Simulation summary

HSE predicts that interstitial Co in α-Al2O3 (R-3c) (charge +1, spin 1, about S6 symmetry, nucleus: Al with 6 O at 1.83 to 2.03 Å, 2.81 Å from the atom with the most spin, mean of 6 alike) has a ²⁷Al quadrupolar coupling constant of 1.99 MHz, a η of 0.75 and a local spin population from Voronoi analysis of -0.002 electrons.
DD-PBE0 on HSE06 geometries predicts that Ge on Al's site next to a vacancy of N in wurtzite AlN (P63mc) (charge -1, spin 1/2, about Cs symmetry, nucleus: Al with 3 N at 1.92 to 1.96 Å, 2.77 Å from the atom with the most spin, mean of 2 alike) (remark: this charge is never the stable one) has a ²⁷Al quadrupolar coupling constant of 5.74 MHz and a local spin population from Voronoi analysis of 0.177 electrons.